{"compound": "reaction Mo(PhEt)* → Mo* + PhEt* on Mo(110) precovered with 8.0 O per nm²", "system": "1.12 nm² cell, PhEt: ethylbenzene", "method": "harmonic transition-state theory on optB88-vdW//rev-vdW-DF2", "remark": "the same calculation in rev-vdW-DF2 missed its lab check on clean surfaces' barriers; the layer rearranges into a higher form than its reference, and a lower one may exist; only an estimate, as no saddle converged", "log10 of the backward rate constant in s⁻¹ (300 °C, per site at unit coverages)": 1.7}
{"compound": "the reaction BH2OC(CH3)(CHC(CH3)(O))* → BHOC(CH3)(CHC(CH3)(O))* + H* on Ru(0001)", "method": "harmonic transition-state theory on r2SCAN+rVV10//rev-vdW-DF2", "remark": "the same calculation in rev-vdW-DF2 missed its lab check on barriers", "log10 of the backward rate constant in s⁻¹ (300 °C, per site at unit coverages)": 10.2, "log10 of the reaction probability per collision from the gas (300 °C)": 0.0}
{"compound": "the reaction SiBrCH3* → SiCH3* + Br* on Si-terminated tetragonal MoSi2(112)", "method": "harmonic transition-state theory on rev-vdW-DF2", "remark": "this method missed its lab check on barriers; the surface itself rearranges", "log10 of the backward rate constant in s⁻¹ (300 °C, per site at unit coverages)": 7.5}